{"formula": "Ag₂MgZrSeS₃", "sg": "Pm", "xc": "PBEsol", "GH [GPa]": 20.50, "Hill Young's modulus EH [GPa]": 53.38, "Hill-averaged Poisson ratio": 0.302, "longitudinal sound speed in the polycrystalline material [km/s]": 3.798, "transverse sound velocity vt of the polycrystalline aggregate [km/s]": 2.022}
{"formula": "Ba₂MgAs₂", "sg": "Ibam", "xc": "MS0", "direction-averaged hole mass mh (harmonic mean) [m_e]": 0.414}